First-principles data

With r2SCAN+D3(BJ), we obtain for POFCl2 (P21/c) (6 GPa) a distance from P to its farthest first-shell neighbor of 1.528 Å and a ΔV/V of -22.62 %. With HSE06+D3(BJ), we obtain for ZrHf2S3Se3 (P3m1) (2 GPa) a calculated direct band gap of 1.587 eV. With HSE06 hybrid DFT, we obtain for MgSr2Al7 (P-4m2) (remark: doubtful) a mean density of states in a window of roughly ±0.2 eV centred on E_F of 0.221 states/eV per atom. Calculations on GaHf2N (R-3m) with r2SCAN meta-GGA yield a bulk resistivity at room temperature of 32 micro-ohm cm.